Calculated properties

β-gold monoselenide, (010)-oriented surface, slab thickness = 5.6 Å; r²SCAN (remark: doubtful: it includes the strain energy of another functional's geometry); γ_surf: 0.82 J/m2
NbWMo (Cmcm), (001)-oriented surface, slab thickness = 6.8 Å; PET-OMat-S (machine-learned potential); γ_surf: 2.80 J/m2
W2MoSi6 (I4/mmm), (110)-oriented surface, slab thickness = 6.8 Å; optB88-vdW (remark: doubtful: it includes the strain energy of another functional's geometry); γ_surf: 2.32 J/m2
Cd2ZnTe3 (P3m1), (11-20)-oriented surface, slab thickness = 6.9 Å; rev-vdW-DF2 (remark: doubtful: it includes the strain energy of another functional's geometry); γ_surf: 0.34 J/m2
TaNbP2 (Pc), (010)-oriented surface, slab thickness = 9.4 Å; PBE (remark: doubtful: it includes the strain energy of another functional's geometry); γ_surf: 2.31 J/m2
Fe3Ni2 (Immm), (001)-oriented surface, slab thickness = 6.7 Å; PBE; γ_surf: 2.19 J/m2
Si2CN4 (Aea2), (100)-oriented surface, slab thickness = 13.8 Å; MACE-MPA-0 (machine-learned potential); γ_surf: 1.23 J/m2
calcium sulfate (F-43m), (110)-oriented surface, slab thickness = 6.0 Å; MACE-MPA-0 (machine-learned potential); γ_surf: 0.18 J/m2
MgCdHgTe3 (Imm2), (010)-oriented surface, slab thickness = 4.6 Å; PBEsol; γ_surf: 0.23 J/m2
RbKLa2Te4 (C2/m), (010)-oriented surface, slab thickness = 4.7 Å; vdW-DF-cx (remark: doubtful: it includes the strain energy of another functional's geometry); γ_surf: 0.50 J/m2
beta-germanium nitride (P63/m), (0001)-oriented surface, slab thickness = 6.2 Å; PBEsol (remark: doubtful: it includes the strain energy of another functional's geometry); γ_surf: 2.04 J/m2
α-gadolinium dicarbide, (110)-oriented surface, slab thickness = 5.2 Å; PBEsol (remark: not the ground state); γ_surf: 0.77 J/m2
PdNi (R-3m), (11-20)-oriented surface, slab thickness = 6.6 Å; PBE (remark: doubtful: it includes the strain energy of another functional's geometry); γ_surf: 1.90 J/m2
WMo (C2/m), (100)-oriented surface, slab thickness = 8.9 Å; PBEsol; γ_surf: 3.34 J/m2
ScAlN2 (P4/mmm), (110) surface, 15.0 Å film; PET-OMAD-S (machine-learned potential); γ_surf: 1.14 J/m2
ZrNbC2 (R-3m), (11-20)-oriented surface, slab thickness = 8.0 Å; SevenNet-0 (machine-learned potential); γ_surf: 2.87 J/m2